Simulation summary

When NaLiSO4 (P1, No. 1) is calculated with HSE06, the computed direct band gap is 7.60 eV.

We ran HSE06 on BaCaH2I2 (P4mm, No. 99) and found that its computed direct band gap is 3.81 eV.

When LiCd2Br2Cl3 (P3m1, No. 156) is calculated with r2SCAN+D4, the computed direct band gap is 3.71 eV.

When AuCrSe4 (P2/m) is calculated with HSE06, the computed direct band gap is 1.36 eV.

When HfS2 (hafnium sulfide) (R-3m, No. 166) is calculated with HSE06, the computed direct band gap is 2.98 eV.

When PbBrCl (P3m1) is calculated with HSE06, the computed direct band gap is 3.68 eV.

When SrCaH2F2 (P2_1/m, No. 11) is calculated with HSE06, the computed direct band gap is 5.80 eV.

We ran HSE06 on TiNiSi (titanium nickel silicide) (F-43m, No. 216) and found that its computed direct band gap is 1.81 eV.

When Ca2Ga2O2Se3 (P-3m1) is calculated with HSE06, the computed direct band gap is 0.64 eV.

We ran GGA-PBE on InAsO4 (Cmcm, No. 63) and found that its computed direct band gap is 1.62 eV.

When Cs2KLaF6 (cesium potassium lanthanum fluoride) (Fm-3m, No. 225) is calculated with HSE06, the computed direct band gap is 8.15 eV.

When AgSc(CO3)2 (R-3, No. 148) is calculated with HSE06, the computed direct band gap is 5.00 eV.